DFT results

m-Hf₀.₅Zr₀.₅O₂ (010) slab in vacuum (P21/c, 6 cation layers), Hf and Zr ordered on alternate planes, 1 peroxide-forming O added to each side of the 27 Å² slab cell; r²SCAN+rVV10 (remark: not checked against measurements); mean bond length in cation layer 1 (counted from the surface, mean of both faces) 2.138 Å; mean bond length in cation layer 2 (counted from the surface, mean of both faces) 2.141 Å; mean bond length in cation layer 3 (counted from the surface, mean of both faces) 2.127 Å
vacuum-separated HfO₂ (110) slab containing 8 cation planes and constructed from the non-centrosymmetric orthorhombic structure (space group Pca2_1), uncapped clean surfaces, c-axis polar; r²SCAN+rVV10 (remark: not checked against measurements); mean bond length in cation layer 1 (counted from the surface, mean of both faces) 2.060 Å; mean bond length in cation layer 2 (counted from the surface, mean of both faces) 2.126 Å; mean bond length in cation layer 3 (counted from the surface, mean of both faces) 2.126 Å; mean bond length in cation layer 4 (counted from the surface, mean of both faces) 2.131 Å
m-ZrO₂ (010) slab in vacuum (P21/c, 6 cation layers), after adsorption of 1 H₂O per 27 Å² on each of the two surfaces; r²SCAN+rVV10 (remark: not checked against measurements; sensitive to the arrangement of H); mean bond length in cation layer 1 (counted from the face with the higher vacuum level) 2.125 Å; mean bond length in cation layer 2 (counted from the face with the higher vacuum level) 2.141 Å; mean bond length in cation layer 3 (counted from the face with the higher vacuum level) 2.144 Å; mean bond length in cation layer 4 (counted from the face with the higher vacuum level) 2.144 Å; mean bond length in cation layer 5 (counted from the face with the higher vacuum level) 2.140 Å; mean bond length in cation layer 6 (counted from the face with the higher vacuum level) 2.132 Å